DFT results

Compound, Symmetry, Theory, Remark, Result
CoNdSi, P4/nmm, r2SCAN, "The state that began with all its spins parallel has moments of quite other sizes, and lies 10 meV per spin above this order in r2SCAN, which is far less than in the model. So its spins don't follow the model, and none of these values can be relied on", Néel temperature excluding 4f moments 52 K; mean-field ordering temperature excluding 4f moments 81 K; Curie–Weiss temperature excluding 4f moments -106 K; width of the magnon spectrum 428 meV; maximum spin wave speed c_max 110 km/s; slowest spin-wave velocity v_sw 55 km/s
GaNiDy3Se7, P6_3, r2SCAN, -, Néel temperature excluding 4f moments 15 K; mean-field ordering temperature excluding 4f moments 105 K; Curie–Weiss temperature excluding 4f moments -104 K